Within r2SCAN, MgRhGa [I4mm] is found to have a shortest Rh–Ga bond length of 2.55 Å and a shortest Mg–Rh bond length of 2.75 Å. tetragonal AgGaGeSe₄ [I4̄] was studied in r²SCAN+rVV10 shifted to the HSE06 gap, where its ordinary refractive index at 589 nm equals 3.00 and its index of refraction along c at a wavelength of 589 nm equals 2.95. tetragonal Cu₆TaVTe₈ [P4̄m2] was studied in r²SCAN+rVV10 shifted to the HSE06 gap, where its ordinary refractive index at 589 nm equals 4.37 and its index of refraction along c at a wavelength of 589 nm equals 4.28. Within r2SCAN, hexagonal Y₃AuGa₃Ge₂ [P6̄2m] is found to have a mass per unit volume of 7.40 g/cm³.